With WC, we obtain for ordered AlSb₀.₂₅As₀.₇₅ in P4̄3m, No. 215 (remark: doubtful: it includes the strain energy of another functional's geometry) an alloy formation enthalpy from the F4̄3m parent compounds AlAs and AlSb of 26.88 meV/atom.
Calculations on Al4Sb3As in P-43m with WC (remark: doubtful: it includes the strain energy of another functional's geometry) yield an alloy formation enthalpy from the F4̄3m parent compounds AlAs and AlSb of 22.76 meV/atom.
With PBE, we obtain for ordered AlSb₀.₅As₀.₅ in P4̄m2, No. 115 (remark: doubtful: it includes the strain energy of another functional's geometry) an alloy formation enthalpy from the F4̄3m parent compounds AlAs and AlSb of 33.88 meV/atom.